DFT results

r2SCAN with HSE06 band edges predicts that O_As in CdAl₄As₄Se (R3m, no. 160) (on the 3a site, fractional coordinates 0, 0, 0.05) has a zero-phonon line for electron capture in charge state 0 of 1.28 eV, a structural relaxation energy after a defect of charge 0 captures an electron of 0.93 eV, a mean phonon energy ħω for electron capture at q = 0 of 17 meV, a Huang–Rhys factor (lower bound) for electron capture in the 0 charge state of 56.1 and a classical ΔEb for nonradiative electron capture at charge 0 of 0.03 eV.
r2SCAN gives the Mg₂MoB₆ (101̄0) surface (P6/mmm, no. 191) (MgB₂ termination above MoB₂) a γ_surf of 2.55 J m⁻².
r2SCAN gives the Tl₃V₅O₁₄ (101̄0) surface (P31m, no. 157) (O termination above Tl, from the bulk band edges) a CBM depth below vacuum of 5.28 eV.
HSE06 predicts that F migration by the interstitial mechanism in BN (hexagonal, charge -1) (remark: this method missed its lab check) has a (0 0 1) in-plane migration barrier of 0.50 eV.
r2SCAN+rVV10 predicts that the CsPO₂S (001) surface (P1̄, no. 2) (S termination above Cs) has a mean of the two principal surface stresses (tension positive) of 0.1 N/m.
r2SCAN predicts that the (101) surface of LiCa2InGe2 (Pnma) (ending in Li over LiGe) has an out-of-plane displacement of outer lithium atoms (positive away from the slab centre) of -0.08 Å.
r2SCAN gives the (10-12) surface of CaPtF6 (P-31c) (ending in 2 F over 2 F) a γ_surf of 0.53 J m⁻².
r2SCAN with HSE06 band edges gives F on Se's site in Ag2CdSiSe2S2 (C2) (in the growth that favours it most) a formation energy with the Fermi level at midgap of 1.03 eV.
r2SCAN with HSE06 band edges predicts that Hf_Y in Gd2S3-type Y₂O₃ (Pnma, no. 62) (4c site (0.26, 0.25, 0.95)) has an ε(0/+) − Ev of 4.26 eV and a donor ionization energy (0/+) of 0.02 eV.
HSE06 predicts that Mg on C's site next to Si on C's site in C (Fd-3m) (remark: shallow levels aren't counted) has a highest charge state in which the defect is stable of 1 e and a most negative thermodynamically stable charge state of -2 e.
r2SCAN with HSE06 band edges predicts that Oᵢ in La₂Zr₂O₇ (C2/m, no. 12) (in the growth regime where the defect forms most readily) (remark: further charges may be stable) has a ΔEf(q = 0) with the Fermi energy at the VBM of 1.24 eV, a ΔEf(q = -1) with the Fermi energy at the VBM of 3.93 eV and a ΔEf(q = -2) with the Fermi energy at the VBM of 6.61 eV.
r2SCAN+rVV10 with HSE06 band edges gives N_Se in WSeS (P3̄m1, no. 164) (in the growth regime where the defect forms most readily) a ΔEf(q = 0) with the Fermi energy at the VBM of 1.26 eV and a ΔEf(q = -1) with the Fermi energy at the VBM of 1.47 eV.